Computed values

compound	space group	case	method	remark	result
wurtzite GaP	P63mc	+1% biaxial strain in the (11-20) plane	GFN1-xTB (tight binding)	-	elastic strain energy 1.988 meV/atom; mean biaxial stress (tension positive) 1.402 GPa
NaFeS3	R-3	under biaxial strain of -2% in the (0001) plane	PET-MAD-S 1.6 (machine-learned potential)	doubtful: it relaxed to a cell whose proportions differ from the given one's by over 8%	elastic strain energy 2.737 meV/atom; mean biaxial stress (tension positive) -1.198 GPa
CrB-type niobium monoboride	-	under biaxial strain of -0.8% in the (001) plane	SevenNet-0 (machine-learned potential)	-	elastic strain energy 1.627 meV/atom; mean biaxial stress (tension positive) -2.821 GPa
fluorite cerium dioxide	-	[001] axis strained by +1.5%, remaining dimensions unchanged	PET-OMat-S+D3(BJ) (machine-learned potential)	-	elastic strain energy 3.176 meV/atom; tension-positive uniaxial stress 5.032 GPa
NaCl-type magnesium selenide	-	under biaxial strain of +3% in the (110) plane	PET-OMAD-S+D3(BJ) (machine-learned potential)	-	elastic strain energy 15.02 meV/atom; mean biaxial stress (tension positive) 3.943 GPa
CaClI	C2/m	-1.5% strain applied along the [001] axis	PBEsol+D3	-	elastic strain energy 0.678 meV/atom; tension-positive uniaxial stress -0.462 GPa
β-silicon nitride	P63/m	shear strain of +3.38% between the [0001] and [1-100] directions	r²SCAN	-	elastic strain energy 4.052 meV/atom; τ 3.692 GPa
Ag2CdGeTe2Se2	C2	under biaxial strain of +0.75% in the (100) plane	PET-OMAD-S (machine-learned potential)	-	elastic strain energy 0.404 meV/atom; mean biaxial stress (tension positive) 0.308 GPa
MgHg3S2Te2	R3m	+1% biaxial strain in the (0001) plane	MACE-MPA-0 (machine-learned potential)	-	elastic strain energy 1.574 meV/atom; mean biaxial stress (tension positive) 0.790 GPa
Al2In2N2PAs	Pmm2	under biaxial strain of +1% in the (100) plane	MACE-MPA-0 (machine-learned potential)	doubtful: it relaxed to a cell whose proportions differ from the given one's by over 8%	elastic strain energy 1.373 meV/atom; mean biaxial stress (tension positive) 1.243 GPa
rhombohedral BTO	-	+2.25% strain applied along the [11-20] axis	optB88-vdW	-	elastic strain energy 2.160 meV/atom; tension-positive uniaxial stress 2.825 GPa
L12 Au3Cu	-	under biaxial strain of -2% in the (110) plane	mBEEF	-	elastic strain energy 7.547 meV/atom; mean biaxial stress (tension positive) -2.656 GPa
Ca2Co4B4ON	Cmmm	-1.2% strain applied along the [100] axis	CHGNet 0.3.0 (machine-learned potential)	-	elastic strain energy 0.659 meV/atom; tension-positive uniaxial stress -1.620 GPa
wurtzite ZnS	P63mc	-4.5% uniaxial strain along [1-100], other dimensions held	Stillinger-Weber (force field)	-	elastic strain energy 20.90 meV/atom; tension-positive uniaxial stress -9.323 GPa
Al3B3As4Sb2	P3m1	under biaxial strain of -1.5% in the (0001) plane	SevenNet-l3i5+D3(BJ) (machine-learned potential)	-	elastic strain energy 3.094 meV/atom; mean biaxial stress (tension positive) -1.721 GPa
MgSnBr6	R-3	under biaxial strain of -3% in the (0001) plane	LDA	-	elastic strain energy 9.434 meV/atom; mean biaxial stress (tension positive) -1.988 GPa